Simulation summary

| formula | system | method | remark | ¹⁷O quadrupolar coupling constant C_Q [MHz] | quadrupolar asymmetry parameter ηQ |
|---|---|---|---|---|---|
| amorphous InGaZnO4 (cooled at 3 K/ps) | O atom (bonded to 1 In, 2 Ga and 1 Zn; 3.78 Å from the defect) at an O vacancy holding two H (charge +2; as one H on metal and a hydroxyl; the missing O was bonded to 3 Ga; nearest metals Ga at 1.6 Å, Ga at 2.1 Å, Ga at 2.7 Å, Ga at 2.9 Å and In at 3.4 Å) | r2SCAN meta-GGA | such values missed their lab check; a learned potential made the glass; includes a lasting rearrangement of the glass | -2.90 | 0.52 |